Relaxed structures from a DFT study of a neutral Ga atom on Si's site in clean Si(001)-2×1, strained by −3.0% in its plane

They can include metastable forms and reference structures, such as a clean host or a free molecule. Learned potentials proposed many of the starting structures, and made any amorphous part.

A slab (GaH32Si223, net moment 1 μB), relaxed in r2SCAN+rVV10 with the first 64 atoms held:
256
Lattice="14.9135 0 0 0 14.9135 0 0 0 32.5" pbc="T T F"
H 1.111 1.864 6
H 2.618 1.864 6
H 4.839 1.864 6
H 6.346 1.864 6
H 8.568 1.864 6
H 10.074 1.864 6
H 12.296 1.864 6
H 13.803 1.864 6
H 1.111 5.593 6
H 2.618 5.593 6
H 4.839 5.593 6
H 6.346 5.593 6
H 8.568 5.593 6
H 10.074 5.593 6
H 12.296 5.593 6
H 13.803 5.593 6
H 1.111 9.321 6
H 2.618 9.321 6
H 4.839 9.321 6
H 6.346 9.321 6
H 8.568 9.321 6
H 10.074 9.321 6
H 12.296 9.321 6
H 13.803 9.321 6
H 1.111 13.049 6
H 2.618 13.049 6
H 4.839 13.049 6
H 6.346 13.049 6
H 8.568 13.049 6
H 10.074 13.049 6
H 12.296 13.049 6
H 13.803 13.049 6
Si 0 1.864 6.993
Si 3.728 1.864 6.993
Si 7.457 1.864 6.993
Si 11.185 1.864 6.993
Si 0 5.593 6.993
Si 3.728 5.593 6.993
Si 7.457 5.593 6.993
Si 11.185 5.593 6.993
Si 0 9.321 6.993
Si 3.728 9.321 6.993
Si 7.457 9.321 6.993
Si 11.185 9.321 6.993
Si 0 13.049 6.993
Si 3.728 13.049 6.993
Si 7.457 13.049 6.993
Si 11.185 13.049 6.993
Si 0 0 8.38
Si 3.728 0 8.38
Si 7.457 0 8.38
Si 11.185 0 8.38
Si 0 3.728 8.38
Si 3.728 3.728 8.38
Si 7.457 3.728 8.38
Si 11.185 3.728 8.38
Si 0 7.457 8.38
Si 3.728 7.457 8.38
Si 7.457 7.457 8.38
Si 11.185 7.457 8.38
Si 0 11.185 8.38
Si 3.728 11.185 8.38
Si 7.457 11.185 8.38
Si 11.185 11.185 8.38
Si 1.865 -0.001 9.765
Si 5.593 0 9.771
Si 9.321 0 9.764
Si 13.049 0 9.771
Si 1.864 3.73 9.764
Si 5.593 3.729 9.771
Si 9.321 3.729 9.764
Si 13.049 3.729 9.771
Si 1.864 7.456 9.765
Si 5.593 7.456 9.771
Si 9.321 7.456 9.764
Si 13.049 7.456 9.771
Si 1.864 11.187 9.766
Si 5.593 11.185 9.771
Si 9.321 11.185 9.764
Si 13.049 11.185 9.771
Si 1.865 1.865 11.148
Si 9.321 1.865 11.149
Si 9.32 5.593 11.15
Si 1.865 9.321 11.149
Si 9.321 9.32 11.149
Si 9.32 13.049 11.149
Si 5.594 1.865 11.161
Si 13.048 1.864 11.162
Si 1.864 5.593 11.152
Si 5.593 5.592 11.164
Si 13.048 5.592 11.164
Si 5.594 9.32 11.161
Si 13.048 9.32 11.162
Si 1.864 13.05 11.154
Si 5.593 13.049 11.163
Si 13.047 13.049 11.163
Si 0.008 1.865 12.541
Si 3.722 1.865 12.543
Si 7.465 1.865 12.545
Si 11.176 1.866 12.545
Si 0.006 5.592 12.547
Si 3.722 5.593 12.547
Si 7.465 5.591 12.547
Si 11.176 5.593 12.546
Si 0.007 9.319 12.542
Si 3.723 9.32 12.543
Si 7.465 9.319 12.545
Si 11.177 9.32 12.545
Si 3.724 13.05 12.549
Si 7.465 13.049 12.547
Si 0.003 13.05 12.547
Si 11.175 13.051 12.545
Si 0.006 0.005 13.933
Si 3.715 0.004 13.934
Si 7.467 0.001 13.934
Si 11.165 0.002 13.935
Si 0.015 3.725 13.935
Si 3.722 3.727 13.934
Si 7.475 3.727 13.937
Si 11.174 3.73 13.936
Si 0.007 7.458 13.935
Si 3.714 7.458 13.936
Si 7.467 7.456 13.936
Si 11.165 7.457 13.936
Si 0.015 11.182 13.932
Si 3.726 11.181 13.934
Si 7.476 11.182 13.934
Si 11.174 11.185 13.933
Si 1.859 -0.001 15.342
Si 5.592 0.004 15.301
Si 13.041 0.015 15.298
Si 1.87 3.724 15.346
Si 5.599 3.726 15.301
Si 13.052 3.731 15.299
Si 1.859 7.455 15.346
Si 5.591 7.456 15.302
Si 13.041 7.462 15.3
Si 1.871 11.18 15.339
Si 5.604 11.176 15.303
Si 13.051 11.185 15.296
Si 9.314 0.004 15.352
Si 9.325 3.729 15.355
Si 9.315 7.455 15.354
Si 9.326 11.182 15.351
Si 1.86 1.859 16.744
Si 5.599 1.866 16.688
Si 13.029 1.875 16.69
Si 1.865 5.589 16.741
Si 5.594 5.59 16.68
Si 13.049 5.595 16.677
Si 1.864 9.321 16.742
Si 5.605 9.313 16.692
Si 13.037 9.325 16.684
Si 1.872 13.044 16.734
Si 5.595 13.047 16.671
Si 9.322 13.049 16.745
Si 13.059 13.058 16.663
Si 9.318 1.866 16.757
Si 9.319 5.593 16.756
Si 9.32 9.319 16.755
Si 3.76 1.844 18.096
Si 7.426 1.873 18.123
Si 11.203 1.887 18.132
Si 14.869 1.871 18.095
Si 3.761 5.581 18.098
Si 7.418 5.588 18.111
Si 11.223 5.599 18.105
Si 14.881 5.596 18.095
Si 3.764 9.309 18.097
Si 7.434 9.307 18.128
Si 11.211 9.322 18.12
Si 14.875 9.332 18.092
Si 3.767 13.033 18.094
Si 7.42 13.042 18.097
Si 11.232 13.065 18.081
Si 14.89 13.051 18.085
Si 11.266 0.001 19.491
Si 14.889 -0.001 19.471
Si 3.75 3.708 19.477
Si 7.378 3.739 19.523
Si 14.822 3.734 19.485
Si 11.18 3.762 19.527
Si 3.804 7.445 19.484
Si 7.435 7.434 19.523
Si 11.256 7.449 19.511
Si 14.881 7.468 19.474
Si 3.773 11.17 19.486
Si 7.384 11.187 19.499
Si 11.231 11.214 19.476
Si 14.847 11.196 19.482
Si 3.808 14.891 19.487
Si 7.423 14.904 19.488
Si 9.344 0.006 20.769
Si 1.829 3.718 20.758
Si 9.356 7.435 20.823
Si 1.882 7.461 20.76
Si 1.852 11.177 20.764
Si 9.315 11.24 20.758
Si 1.889 14.912 20.764
Si 9.269 3.835 20.852
Si 5.538 3.71 20.98
Si 13.011 3.745 20.982
Si 5.607 7.432 20.982
Si 13.09 7.47 20.976
Si 5.568 11.155 20.991
Si 13.032 11.205 20.967
Si 5.621 14.876 20.98
Si 13.095 14.909 20.965
Si 1.868 1.86 22.139
Si 9.343 1.899 22.096
Si 1.816 5.589 22.11
Si 1.881 9.318 22.143
Si 9.345 9.362 22.078
Si 1.871 13.045 22.124
Si 9.322 13.079 22.186
Si 9.282 5.646 22.348
Si 5.564 1.829 22.389
Si 13.08 1.862 22.374
Si 5.519 5.567 22.392
Si 13.064 5.613 22.408
Si 5.611 9.285 22.414
Si 13.076 9.347 22.384
Si 5.603 13.014 22.42
Si 13.059 13.058 22.408
Si 7.556 1.751 23.609
Si 11.12 1.772 23.627
Si 7.614 9.328 23.628
Si 11.109 9.286 23.635
Si 3.633 1.72 23.714
Si 0.095 1.983 23.7
Si 0.086 5.478 23.694
Si 3.571 5.692 23.654
Si 3.656 9.173 23.711
Si 0.102 9.448 23.696
Si 0.106 12.932 23.688
Si 3.634 13.139 23.689
Si 11.122 13.217 23.731
Si 11.182 5.808 23.774
Si 7.529 12.793 23.762
Ga 7.275 5.451 23.955
Si 0.998 0.001 24.442
Si 2.715 3.705 24.434
Si 0.992 7.46 24.439
Si 2.74 11.154 24.443
Si 10.187 11.237 24.434
Si 8.513 14.739 24.423
Si 10.388 3.777 24.456
Si 8.463 7.355 24.485
Si 8.152 3.538 24.962
Si 10.693 0.066 25.241
Si 0.518 3.73 25.233
Si 3.188 7.419 25.227
Si 10.681 7.585 25.214
Si 8.001 11.032 25.24
Si 0.541 11.189 25.234
Si 3.196 14.881 25.236

A slab (GaH32Si223, net moment 1 μB), relaxed in r2SCAN+rVV10 with the first 64 atoms held:
256
Lattice="14.9135 0 0 0 14.9135 0 0 0 32.5" pbc="T T F"
H 1.111 1.864 6
H 2.618 1.864 6
H 4.839 1.864 6
H 6.346 1.864 6
H 8.568 1.864 6
H 10.074 1.864 6
H 12.296 1.864 6
H 13.803 1.864 6
H 1.111 5.593 6
H 2.618 5.593 6
H 4.839 5.593 6
H 6.346 5.593 6
H 8.568 5.593 6
H 10.074 5.593 6
H 12.296 5.593 6
H 13.803 5.593 6
H 1.111 9.321 6
H 2.618 9.321 6
H 4.839 9.321 6
H 6.346 9.321 6
H 8.568 9.321 6
H 10.074 9.321 6
H 12.296 9.321 6
H 13.803 9.321 6
H 1.111 13.049 6
H 2.618 13.049 6
H 4.839 13.049 6
H 6.346 13.049 6
H 8.568 13.049 6
H 10.074 13.049 6
H 12.296 13.049 6
H 13.803 13.049 6
Si 0 1.864 6.993
Si 3.728 1.864 6.993
Si 7.457 1.864 6.993
Si 11.185 1.864 6.993
Si 0 5.593 6.993
Si 3.728 5.593 6.993
Si 7.457 5.593 6.993
Si 11.185 5.593 6.993
Si 0 9.321 6.993
Si 3.728 9.321 6.993
Si 7.457 9.321 6.993
Si 11.185 9.321 6.993
Si 0 13.049 6.993
Si 3.728 13.049 6.993
Si 7.457 13.049 6.993
Si 11.185 13.049 6.993
Si 0 0 8.38
Si 3.728 0 8.38
Si 7.457 0 8.38
Si 11.185 0 8.38
Si 0 3.728 8.38
Si 3.728 3.728 8.38
Si 7.457 3.728 8.38
Si 11.185 3.728 8.38
Si 0 7.457 8.38
Si 3.728 7.457 8.38
Si 7.457 7.457 8.38
Si 11.185 7.457 8.38
Si 0 11.185 8.38
Si 3.728 11.185 8.38
Si 7.457 11.185 8.38
Si 11.185 11.185 8.38
Si 1.864 -0.001 9.766
Si 5.593 0 9.771
Si 9.321 0 9.764
Si 13.049 0.001 9.771
Si 1.864 3.729 9.765
Si 5.593 3.729 9.771
Si 9.321 3.729 9.764
Si 13.049 3.729 9.772
Si 1.864 7.456 9.764
Si 5.593 7.456 9.771
Si 9.321 7.456 9.764
Si 13.049 7.456 9.771
Si 1.864 11.186 9.765
Si 5.593 11.185 9.771
Si 9.321 11.185 9.764
Si 13.049 11.185 9.771
Si 1.865 1.865 11.15
Si 9.321 1.864 11.149
Si 9.321 5.593 11.149
Si 1.865 9.32 11.149
Si 9.321 9.32 11.149
Si 9.32 13.049 11.149
Si 5.594 1.865 11.162
Si 13.049 1.865 11.163
Si 1.864 5.593 11.151
Si 5.593 5.593 11.163
Si 13.049 5.593 11.163
Si 5.594 9.32 11.162
Si 13.048 9.32 11.162
Si 1.864 13.048 11.153
Si 5.593 13.05 11.163
Si 13.047 13.05 11.162
Si 0.008 1.865 12.545
Si 3.722 1.866 12.544
Si 7.466 1.865 12.546
Si 11.177 1.865 12.546
Si 0.007 5.594 12.546
Si 3.722 5.594 12.545
Si 7.465 5.593 12.546
Si 11.176 5.594 12.546
Si 0.007 9.319 12.542
Si 3.723 9.32 12.543
Si 7.465 9.319 12.544
Si 11.176 9.319 12.545
Si 0.003 13.047 12.546
Si 7.465 13.048 12.546
Si 11.175 13.049 12.545
Si 3.724 13.05 12.547
Si 0.01 0 13.933
Si 3.716 0.003 13.935
Si 7.468 0 13.934
Si 11.167 0.001 13.934
Si 0.015 3.73 13.936
Si 3.721 3.73 13.933
Si 7.476 3.729 13.936
Si 11.175 3.73 13.935
Si 0.008 7.458 13.935
Si 3.714 7.458 13.936
Si 7.467 7.457 13.936
Si 11.166 7.457 13.937
Si 0.009 11.18 13.933
Si 3.723 11.183 13.933
Si 7.474 11.182 13.934
Si 11.172 11.184 13.933
Si 1.862 0.002 15.345
Si 5.594 0.003 15.301
Si 13.045 0.001 15.295
Si 1.87 3.733 15.346
Si 5.599 3.729 15.299
Si 13.051 3.731 15.3
Si 1.86 7.46 15.347
Si 5.591 7.456 15.302
Si 13.043 7.457 15.299
Si 1.866 11.187 15.336
Si 5.6 11.178 15.3
Si 13.045 11.174 15.302
Si 9.316 0.001 15.351
Si 9.326 3.731 15.353
Si 9.315 7.456 15.354
Si 9.325 11.181 15.351
Si 1.865 1.868 16.742
Si 5.602 1.869 16.683
Si 13.046 1.864 16.677
Si 1.865 5.597 16.746
Si 5.597 5.591 16.681
Si 13.046 5.596 16.681
Si 1.857 9.33 16.739
Si 5.597 9.316 16.688
Si 13.028 9.312 16.692
Si 1.872 13.047 16.738
Si 5.597 13.046 16.673
Si 9.323 13.047 16.746
Si 13.055 13.046 16.668
Si 9.324 1.866 16.752
Si 9.321 5.593 16.757
Si 9.315 9.318 16.757
Si 3.765 1.866 18.094
Si 7.43 1.875 18.114
Si 11.222 1.867 18.108
Si 14.878 1.871 18.095
Si 3.765 5.603 18.1
Si 7.422 5.59 18.114
Si 11.22 5.598 18.112
Si 14.878 5.596 18.099
Si 3.755 9.333 18.093
Si 7.424 9.312 18.122
Si 11.199 9.297 18.132
Si 14.871 9.331 18.093
Si 3.769 13.044 18.096
Si 7.422 13.041 18.099
Si 11.228 13.044 18.09
Si 14.887 13.049 18.087
Si 14.893 -0.001 19.47
Si 3.763 3.732 19.478
Si 7.397 3.735 19.519
Si 11.22 3.735 19.498
Si 14.831 3.732 19.489
Si 7.415 7.444 19.517
Si 11.213 7.432 19.546
Si 3.786 7.476 19.481
Si 14.863 7.468 19.476
Si 3.776 11.188 19.496
Si 7.382 11.184 19.503
Si 11.225 11.186 19.486
Si 14.846 11.193 19.485
Si 3.807 14.911 19.477
Si 7.428 14.909 19.48
Si 11.278 14.905 19.481
Si 1.894 -0.001 20.761
Si 1.841 3.727 20.758
Si 9.316 3.747 20.812
Si 1.866 7.464 20.759
Si 1.85 11.186 20.768
Si 9.307 11.169 20.771
Si 9.356 14.882 20.752
Si 9.296 7.383 20.865
Si 5.558 3.747 20.977
Si 13.024 3.74 20.989
Si 5.59 7.483 20.975
Si 13.072 7.469 20.982
Si 5.574 11.185 21.005
Si 13.031 11.198 20.972
Si 5.62 14.907 20.963
Si 13.099 14.91 20.965
Si 9.4 1.838 22.102
Si 1.88 1.865 22.129
Si 1.815 5.595 22.118
Si 1.874 9.322 22.137
Si 9.324 9.312 22.147
Si 9.333 13.035 22.145
Si 1.875 13.052 22.134
Si 9.304 5.518 22.319
Si 5.566 1.864 22.369
Si 13.084 1.854 22.385
Si 5.506 5.621 22.374
Si 13.057 5.615 22.411
Si 5.619 9.324 22.441
Si 13.068 9.342 22.396
Si 5.603 13.064 22.416
Si 13.067 13.056 22.401
Si 7.552 1.864 23.597
Si 3.642 1.749 23.702
Si 11.14 1.76 23.668
Si 0.111 1.981 23.687
Si 0.08 5.476 23.699
Si 3.575 5.73 23.661
Si 11.148 5.721 23.745
Si 3.644 9.204 23.703
Si 11.118 9.25 23.685
Si 0.102 9.444 23.695
Si 7.586 9.49 23.738
Si 0.105 12.934 23.697
Si 7.56 12.961 23.715
Si 3.643 13.172 23.701
Si 11.117 13.177 23.697
Ga 7.276 5.723 23.908
Si 1.007 0.002 24.443
Si 2.728 3.736 24.428
Si 0.99 7.457 24.442
Si 2.741 11.188 24.445
Si 10.192 11.216 24.448
Si 8.567 14.896 24.431
Si 8.407 3.806 24.467
Si 8.546 7.561 24.531
Si 10.685 3.718 24.826
Si 3.205 0.003 25.238
Si 10.752 0.022 25.232
Si 0.532 3.725 25.227
Si 3.188 7.454 25.233
Si 10.76 7.518 25.231
Si 0.542 11.189 25.234
Si 7.999 11.239 25.263

A slab (GaH32Si223, net moment 1 μB), relaxed in r2SCAN+rVV10 with the first 64 atoms held:
256
Lattice="14.9135 0 0 0 14.9135 0 0 0 32.5" pbc="T T F"
H 1.111 1.864 6
H 2.618 1.864 6
H 4.839 1.864 6
H 6.346 1.864 6
H 8.568 1.864 6
H 10.074 1.864 6
H 12.296 1.864 6
H 13.803 1.864 6
H 1.111 5.593 6
H 2.618 5.593 6
H 4.839 5.593 6
H 6.346 5.593 6
H 8.568 5.593 6
H 10.074 5.593 6
H 12.296 5.593 6
H 13.803 5.593 6
H 1.111 9.321 6
H 2.618 9.321 6
H 4.839 9.321 6
H 6.346 9.321 6
H 8.568 9.321 6
H 10.074 9.321 6
H 12.296 9.321 6
H 13.803 9.321 6
H 1.111 13.049 6
H 2.618 13.049 6
H 4.839 13.049 6
H 6.346 13.049 6
H 8.568 13.049 6
H 10.074 13.049 6
H 12.296 13.049 6
H 13.803 13.049 6
Si 0 1.864 6.993
Si 3.728 1.864 6.993
Si 7.457 1.864 6.993
Si 11.185 1.864 6.993
Si 0 5.593 6.993
Si 3.728 5.593 6.993
Si 7.457 5.593 6.993
Si 11.185 5.593 6.993
Si 0 9.321 6.993
Si 3.728 9.321 6.993
Si 7.457 9.321 6.993
Si 11.185 9.321 6.993
Si 0 13.049 6.993
Si 3.728 13.049 6.993
Si 7.457 13.049 6.993
Si 11.185 13.049 6.993
Si 0 0 8.38
Si 3.728 0 8.38
Si 7.457 0 8.38
Si 11.185 0 8.38
Si 0 3.728 8.38
Si 3.728 3.728 8.38
Si 7.457 3.728 8.38
Si 11.185 3.728 8.38
Si 0 7.457 8.38
Si 3.728 7.457 8.38
Si 7.457 7.457 8.38
Si 11.185 7.457 8.38
Si 0 11.185 8.38
Si 3.728 11.185 8.38
Si 7.457 11.185 8.38
Si 11.185 11.185 8.38
Si 1.864 0 9.765
Si 5.592 0 9.771
Si 9.321 -0.001 9.764
Si 13.049 0.001 9.771
Si 1.864 3.729 9.764
Si 5.593 3.729 9.771
Si 9.321 3.728 9.764
Si 13.05 3.728 9.771
Si 1.864 7.457 9.764
Si 5.592 7.457 9.771
Si 9.321 7.456 9.764
Si 13.049 7.457 9.771
Si 1.864 11.186 9.764
Si 5.593 11.185 9.771
Si 9.321 11.185 9.765
Si 13.05 11.184 9.771
Si 1.864 1.865 11.15
Si 9.322 1.864 11.149
Si 1.864 5.593 11.15
Si 9.322 5.592 11.15
Si 1.864 9.322 11.149
Si 9.322 9.321 11.15
Si 5.593 1.864 11.163
Si 13.05 1.864 11.163
Si 5.593 5.593 11.164
Si 13.049 5.593 11.162
Si 5.593 9.321 11.163
Si 13.049 9.321 11.163
Si 1.863 13.049 11.151
Si 5.593 13.049 11.163
Si 9.322 13.049 11.151
Si 13.049 13.049 11.16
Si 0.008 1.865 12.546
Si 3.721 1.866 12.544
Si 7.465 1.863 12.544
Si 11.178 1.864 12.545
Si 0.007 5.593 12.545
Si 3.72 5.593 12.545
Si 7.465 5.592 12.545
Si 11.178 5.592 12.545
Si 0.008 9.321 12.545
Si 3.72 9.322 12.544
Si 7.465 9.319 12.544
Si 11.177 9.321 12.546
Si 3.721 13.05 12.546
Si 7.464 13.049 12.546
Si 11.18 13.049 12.545
Si 0.005 13.05 12.545
Si 0.016 0 13.935
Si 3.72 0.002 13.935
Si 7.474 0 13.937
Si 11.18 0 13.933
Si 0.009 3.729 13.934
Si 3.711 3.729 13.937
Si 7.468 3.727 13.935
Si 11.17 3.728 13.935
Si 0.015 7.457 13.934
Si 3.718 7.458 13.935
Si 7.474 7.456 13.937
Si 11.177 7.456 13.934
Si 0.006 11.185 13.933
Si 3.711 11.185 13.937
Si 7.466 11.183 13.935
Si 11.169 11.185 13.935
Si 1.869 0.002 15.348
Si 5.596 0.002 15.3
Si 13.055 0.006 15.302
Si 1.858 3.732 15.35
Si 5.59 3.729 15.297
Si 9.318 3.726 15.348
Si 13.046 3.729 15.3
Si 1.867 7.46 15.348
Si 5.595 7.456 15.297
Si 9.327 7.454 15.35
Si 13.053 7.456 15.3
Si 1.856 11.191 15.346
Si 5.589 11.183 15.3
Si 9.316 11.183 15.348
Si 13.044 11.18 15.302
Si 9.33 14.908 15.346
Si 1.864 1.866 16.748
Si 5.595 1.868 16.686
Si 9.33 1.858 16.745
Si 13.055 1.87 16.686
Si 1.864 5.596 16.75
Si 5.593 5.593 16.683
Si 9.321 5.589 16.75
Si 13.049 5.593 16.681
Si 1.856 9.327 16.745
Si 5.591 9.317 16.686
Si 9.322 9.319 16.748
Si 13.044 9.315 16.686
Si 5.593 13.049 16.683
Si 13.05 13.049 16.672
Si 9.317 13.046 16.75
Si 1.868 13.053 16.75
Si 3.76 1.876 18.102
Si 7.434 1.856 18.096
Si 11.224 1.868 18.108
Si 14.885 1.874 18.113
Si 3.762 5.597 18.104
Si 7.423 5.589 18.104
Si 11.221 5.587 18.105
Si 14.878 5.598 18.105
Si 3.752 9.329 18.096
Si 7.425 9.31 18.102
Si 11.214 9.312 18.113
Si 14.875 9.317 18.108
Si 7.418 13.048 18.108
Si 11.222 13.039 18.095
Si 3.767 13.051 18.108
Si 14.877 13.06 18.096
Si 3.771 0.01 19.494
Si 7.381 0.001 19.507
Si 14.841 0.003 19.494
Si 3.813 3.735 19.507
Si 7.429 3.718 19.493
Si 11.265 3.732 19.505
Si 14.899 3.741 19.504
Si 7.372 7.449 19.508
Si 11.201 7.444 19.504
Si 3.756 7.468 19.493
Si 14.834 7.454 19.504
Si 3.804 11.184 19.507
Si 7.415 11.176 19.495
Si 11.258 11.182 19.494
Si 14.874 11.194 19.478
Si 11.225 14.905 19.478
Si 1.85 0.015 20.772
Si 9.346 3.734 20.787
Si 1.902 3.767 20.802
Si 9.284 7.419 20.802
Si 1.839 7.452 20.787
Si 1.874 11.2 20.767
Si 9.336 11.171 20.772
Si 9.311 14.899 20.767
Si 5.565 0.014 20.999
Si 5.634 3.742 20.969
Si 13.089 3.733 20.987
Si 5.551 7.446 20.969
Si 13.01 7.453 20.987
Si 5.621 11.172 20.999
Si 13.079 11.192 20.977
Si 13.02 14.907 20.977
Si 1.873 1.88 22.139
Si 9.334 1.851 22.125
Si 1.851 9.335 22.126
Si 9.312 9.306 22.138
Si 9.322 13.037 22.14
Si 1.863 13.063 22.138
Si 1.868 5.618 22.211
Si 9.318 5.568 22.212
Si 5.602 1.894 22.438
Si 13.054 1.857 22.394
Si 13.05 5.593 22.418
Si 5.583 9.293 22.438
Si 13.044 9.329 22.394
Si 13.049 13.049 22.411
Si 5.592 13.05 22.431
Ga 5.593 5.593 22.515
Si 0.094 1.761 23.679
Si 7.584 1.79 23.693
Si 3.631 1.993 23.717
Si 11.106 1.966 23.686
Si 11.123 5.446 23.73
Si 0.063 5.738 23.729
Si 0.078 9.219 23.687
Si 7.555 9.195 23.716
Si 3.601 9.398 23.693
Si 11.091 9.423 23.678
Si 3.63 12.921 23.706
Si 11.093 12.915 23.702
Si 0.093 13.183 23.701
Si 7.555 13.182 23.707
Si 3.619 5.474 23.816
Si 7.567 5.716 23.817
Si 0.989 11.195 24.444
Si 8.46 11.19 24.44
Si 2.725 14.911 24.441
Si 10.197 14.903 24.444
Si 0.95 3.746 24.476
Si 8.532 3.754 24.498
Si 2.653 7.435 24.5
Si 10.235 7.438 24.476
Si 0.528 0.021 25.231
Si 8 0.027 25.233
Si 3.186 11.162 25.233
Si 10.657 11.162 25.231
Si 3.124 3.698 25.296
Si 10.737 3.687 25.265
Si 0.447 7.498 25.265
Si 8.063 7.491 25.296
